We ran r²SCAN+U on AgFeOF₂ (P6₃/mmc, #194) and found that its ΔE_f is -1.70 eV atom⁻¹. When Th₂Re₂O₁₁ (I4/mmm, #139) is calculated with DFT (r2SCAN), the ΔE_f is -2.45 eV atom⁻¹. When CsOH·2H₂O (P4mm, #99) is calculated with r²SCAN+rVV10, the ΔE_f is -1.26 eV atom⁻¹. When K₃Cr₄F₁₂ (R3̄m, #166) is calculated with r²SCAN+U, the ΔE_f is -2.92 eV atom⁻¹. When CaSc₃SbTe₄ (P2₁/m, #11) is calculated with DFT (r2SCAN), the ΔE_f is -1.47 eV atom⁻¹. When grattarolaite (Fe₃O₃(PO₄)) is calculated with DFT (PBE), the ΔE_f is -1.56 eV atom⁻¹. When Ag₂RuO₄ (Fd3̄m, #227) is calculated with DFT (r2SCAN), the ΔE_f is -0.55 eV atom⁻¹. We ran r²SCAN+U on LiMnFeO₄ (Pmn2₁, #31) and found that its ΔE_f is -1.92 eV atom⁻¹. When spinel Tm₂CdS₄ is calculated with DFT (r2SCAN), the ΔE_f is -1.97 eV atom⁻¹. We ran r²SCAN+rVV10 on Na₄AsI (P4/mmm, #123) and found that its ΔE_f is -0.82 eV atom⁻¹. When CaGa₂As₂ (R3̄m, #166) is calculated with HSEsol, the ΔE_f is -0.75 eV atom⁻¹. We ran DFT (r2SCAN) on Sr₂CaNpN₄ (Fmm2, #42) and found that its ΔE_f is -1.23 eV atom⁻¹. We ran r²SCAN+U on AgPdCrF₆ (P2/m, #10) and found that its ΔE_f is -2.03 eV atom⁻¹. When Lu₃SeSF₅ (R3m, #160) is calculated with r²SCAN+rVV10, the ΔE_f is -3.65 eV atom⁻¹. When LaSb₂O₅N (Cm, #8) is calculated with hybrid DFT (HSE06), the ΔE_f is -1.70 eV atom⁻¹. When KMg₄BiP₂ (R3̄m, #166) is calculated with r²SCAN+rVV10, the ΔE_f is -0.63 eV atom⁻¹.